Calculated properties

GFN1-xTB (tight binding) predicts that MgBe3SeTe3 (space group R3m, no. 160) (-2.4% strain along [0001], no Poisson relaxation) has a min. optical phonon freq. at Γ (imag. as negative) of 47.07 cm^-1.

HSE06+D3(BJ) gives PtSSe (space group C2/m, no. 12) (under biaxial strain of +1.2% in the (100) plane) a min. optical phonon freq. at Γ (imag. as negative) of 104.1 cm^-1.

PET-OMat-S (machine-learned potential) predicts that GeS2 (space group I-42d, no. 122) (under biaxial strain of -1.5% in the (001) plane) has a min. optical phonon freq. at Γ (imag. as negative) of 87.44 cm^-1.

HISS predicts that Ni5Ta (space group Cmmm, no. 65) has a min. optical phonon freq. at Γ (imag. as negative) of 141.5 cm^-1.